[r2SCAN meta-GGA] ZrRuGa (space group P6̄2m): unscreened plasma frequency = 3.44 eV, rms electron group velocity at EF = 3.24 ×10⁵ m/s, electrical resistivity times electron MFP = 14.7 ×10⁻¹⁶ Ω m², lowest free-carrier plasma energy = 3.23 eV, maximum Drude plasma frequency = 3.83 eV, electrical resistivity times electron mean free path (ρ·λ) for transport along the best axis = 12.1 ×10⁻¹⁶ Ω m²